Within r2SCAN on r2SCAN+rVV10 geometries, reacted HfCl4 (split into Cl3HHfO (with OH from the slab, on O) and Cl (on Ge)) on (2×1)-reconstructed Ge(100) surface with one Ge–OH and one Ge–H per dimer, all Ge–OH on the same side of the row (coverage 0.78 per nm²) (remark: other products may be lower) is found to have a vacuum level (VL) shift due to the adsorbate, referenced to the adsorbate-free surface of 0.97 eV.
Within r2SCAN on r2SCAN+rVV10 geometries, intact adsorbed CHF3 on pristine monoclinic HfO<sub>2</sub>(001) (coverage 0.95 per nm²) (remark: the surface is metastable, as it has a lower form; a bond of the surface opens) is found to have a vacuum level (VL) shift due to the adsorbate, referenced to the adsorbate-free surface of -0.29 eV.